DFT results

The etch step *TiCl2 + *O + HF(g) + HF(g) → *TiCl2-F + *O-H + HF(g), where F is shared with Ti (HF splitting its H-F bond over TiCl2 and O, with a second HF as the proton's relay) on chlorinated rutile TiO2(110), with 2.6 terminal Cl and 2.6 bridging Cl per nm² (at a site where one Ti atom starts bonded to O at 1.83, O at 1.84, O at 1.96, O at 2.01, Cl at 2.47, Cl at 2.50 Å, 1.15 nm² cell) was studied in r²SCAN+rVV10 (remark: includes the strain of a crowded layer; sensitive to the slab's thickness; the saddle covers only a later part of the step), where its Ti-F distance at the transition state (a bond that the reaction forms) equals 2.34 Å, its F-H distance at the transition state (a bond that the reaction forms) equals 1.42 Å, its O-H distance at the transition state (a bond that the reaction forms) equals 2.06 Å, its F-H distance at the transition state (a bond that the reaction breaks, shorter of two) equals 0.95 Å, its F-H distance at the transition state (a bond that the reaction breaks, longer of two) equals 0.99 Å and its lower bound on the transition state's imaginary frequency equals 318 cm-1.